crystal & system & theory & remark & energy of the transition state less that on the clean surface, both relative to the gas [eV] \\
\hline
dissociation of MoO₂(acac)2* into MoO(acac)2* and O* on Mo(110) predosed with 11.4 Si per nm² & 1.75 nm² cell, acac: acetylacetonate & r2SCAN+rVV10//rev-vdW-DF2 & the same calculation in rev-vdW-DF2 missed its lab check on clean surfaces' barriers; the surface itself rearranges; only an estimate, as no saddle converged; it binds differently on the clean surface & 3.77 \\
the reaction AlH3(N(CH3)3)* → AlH2(N(CH3)3)* + H* on Ru(0001) precovered with 11.8 F per nm² & 1.02 nm² cell & optB88-vdW//rev-vdW-DF2 & the same calculation in rev-vdW-DF2 missed its lab check on clean surfaces' barriers; the saddle has no imaginary mode on a rigid slab; the saddle is mainly another motion than the bond's breaking; the clean surface's value is doubtful & -0.35 \\
reaction CH3OH* → CH3* + OH* on Ir(211) precovered with 1.6 hfac per nm² & 1.82 nm² cell, hfac: hexafluoroacetylacetonate & optB88-vdW//rev-vdW-DF2 & the same calculation in rev-vdW-DF2 missed its lab check on clean surfaces' barriers; the clean surface's cell may differ in width & -0.39 \\
reaction Rh(MeCp)(chd)* → Rh(cyclo[C(CH2)CHCHCHCH])(chd)* + H* on Rh(111) precovered with 5.7 NH per nm² & 1.57 nm² cell, chd: 1,3-cyclohexadiene & rev-vdW-DF2 & this method missed its lab check on clean surfaces' barriers; the barrier may be far too high, as the path may not begin at the reactant's lowest pose; it binds differently on the clean surface & 1.26 \\